Simulation summary

Formula & System & Functional & Remark & O 1s binding energy shift without final-state effects, relative to the O average in the defect-free film [eV] & O 1s binding energy shift without final-state effects, relative to the same atom in the absence of the defect [eV] \\
\hline
amorphous InGaZnO4 (cooled at 3 K/ps) & O atom (bonded to 3 In and 1 Zn; 3.34 Å from the defect) at interstitial H (charge -1; as a hydroxyl; nearest metals Ga at 2.4 Å, Ga at 2.4 Å, In at 2.6 Å, In at 2.7 Å and In at 2.9 Å) & r²SCAN & not checked against measurements; a learned potential made the glass; metals trap two of the electrons, and in HSE06 such forms are almost never as stable as charge +1; without the cell's charged background, about 0.2 eV higher per unit of positive charge; with the core hole its sign may differ & 0.38 & -0.07 \\